gas-phase reaction MoCl5 + Si(OCH3)(OSiH3)3 → Mo(CH3O)Cl4 + SiCl(OSiH3)3, second reactant: a molecular model of a methoxy group; surface modeled: silica; ωB97X-D3(BJ); activation entropy at 298 K and 1 bar (from separated reactants, doublet path): -249.8 J/(mol K); zero-point contribution to the activation enthalpy (from separated reactants, doublet path): 6.5 kJ/mol
the aqueous equilibrium [Ni(C5H7O2)(H2O)4]⁺ ⇌ [Ni(C5H7O2)(OH)(H2O)3] + H⁺, ligand, in any protonation state: acetylacetonate; ωB97M-V/SMD//B3LYP-D4 with 12 explicit outer waters (remark: this method missed its lab check; the method's mean absolute error on like measurements is 1.6 log units); pKa at 25 °C: 7.9; standard Gibbs energy of reaction at 25 °C: 45.2 kJ/mol
gas-phase reaction Rh(EtCp)(chd) → Rh(cyclo[CH2CHCHCHCHCH]) + cyclo[C(CH2CH3)CHCH2CHCH], chd: 1,3-cyclohexadiene; transition-state theory on PBE0-D3(BJ) with Lindemann falloff (remark: the same calculation in ωB97M-V missed its lab check on main-group rates; the saddle lies below the separated products; a ground state's spin is unsure; a bond opens before this saddle, over an unknown barrier); log10 of an upper bound on the rate constant in s⁻¹ (300 °C, in 100 Pa of N2): -12.6
the sublimation 1/2 Cu2(iPr-guan)2(s) → CuC9H20N3(g), molecular crystal, space group C2221, 2 formula units per primitive cell; PBE0-D4//rev-vdW-DF2 (remark: the same calculation in rev-vdW-DF2 missed its lab check on differences between like compounds); static sublimation energy (no vibrations): 276.5 kJ/mol; sublimation enthalpy at 298 K: 269.8 kJ/mol
the gas-phase ion-pair formation e⁻ + SiH3(vinyl) → SiH2(vinyl)⁺ + H⁻ + e⁻; PBE0-D3(BJ)//ωB97X-D3(BJ) (remark: not checked against measurements); thermochemical threshold energy at 0 K: 10.27 eV
amorphous Al2O3 with 7.2 F per nm², C atom (bonded to 3 H and C; C-C 1.53 Å) of intact adsorbed AlEt3, coverage 0.90 per nm²; PBEsol ΔSCF on r2SCAN+rVV10 geometries (remark: its lab check passed, but had no case like this; one small patch, and a learned potential made the glass; the surface is metastable, as it has a lower form; partly dissociated, with a bond stretched by over 18%; a bond of the surface opens); core-level C 1s binding energy (from the vacuum level of the adsorbate-free surface, calibrated to one measured line): 290.93 eV
S-decorated O vacancy near the interface of amorphous HfO2 on amorphous In3GaZn2O8, within non-crystalline In3GaZn2O8, 0.5 Å from interface no. 1; HSE (remark: one site in one model; a lower structure may be missing; includes a wider rearrangement of the stack; not checked against measurements); passivation reaction energy (negative if exothermic) exchanging atoms with orthorhombic S8 (Fermi level at mid-gap of amorphous In3GaZn2O8): -0.34 eV; passivation reaction energy (negative if exothermic) from H2S, releasing H2 (Fermi level at mid-gap of amorphous In3GaZn2O8): 0.09 eV
Ru(10-10) surface carrying 6.5 adsorbed oxygen atoms per nm², with no termination before adsorption, removal of one surface atom as RuO3(g), 0.92 nm² slab cell; r2SCAN+rVV10 (remark: not checked against measurements; an upper bound; r2SCAN+rVV10's magnetism here may be an artefact); removal energy (at the easiest site found, with any ligands taken from the surface): 8.68 eV
dissociation of an isolated ZrH3Cl molecule into ZrH2Cl and H⁻ upon capture of a free electron; CCSD(T)//ωB97X-D3(BJ) (remark: not checked against measurements; a structure keeps a stray imaginary mode); thermochemical threshold energy at 0 K: 2.33 eV
oxygen vacancy near the a-Al2O3/a-InGaZnO4 interface, site in the amorphous Al2O3 film, 5.1 Å off interface 1, CN = 4 (Al), electron chemical potential at the a-InGaZnO4 VBM, with respect to O2 molecules; HISS (remark: one site in one model; a nearby site is lower; a lower state of another sort isn't counted; a lower structure may be missing; not checked against measurements); formation energy (charge +2): -1.27 eV
A-lanthanum(III) oxide, complex formed by an Y atom occupying a La lattice site and a La vacancy (Y_La–V_La), at the lowest point of the migration energy curve; r²SCAN (remark: a rival form or path lies close; an unsure charge correction; not checked against measurements); relaxation volume (charge -3, Fermi level at the valence band top): 2.4 Å³; relaxation volume (charge -3, Fermi level at the conduction band bottom): 1.5 Å³
amorphous InGaZnO4 (cooled at 270 K/ps), O atom (bonded to 1 In, 1 Ga and 1 Zn; to 1 In, 2 Ga and 1 Zn without the defect; 1.43 Å from the defect) at an O vacancy (charge +2; the missing O was bonded to 1 In and 2 Ga; nearest metals Ga at 2.1 Å, In at 2.2 Å, Ga at 2.4 Å, Zn at 3.0 Å and Ga at 3.0 Å); LAK on r2SCAN geometries (remark: such values missed their lab check; a learned potential made the glass; includes a lasting rearrangement of the glass); quadrupole coupling C_Q of ¹⁷O: 4.15 MHz